How well do first-principles methods describe CdGeAs2 (I-42d)?

### Lattice thermal conductivity at 300 K
| source | value | notes |
|---|---|---|
| Boltzmann equation in PET-MAD, on a structure that the potential relaxed and DFT didn't, by the Boltzmann equation in a learned potential | 8.31 W/(m K) | calculated |
| expt. | 4.8 W/(m K) | thermal conductivity, chalcopyrite, 300 K |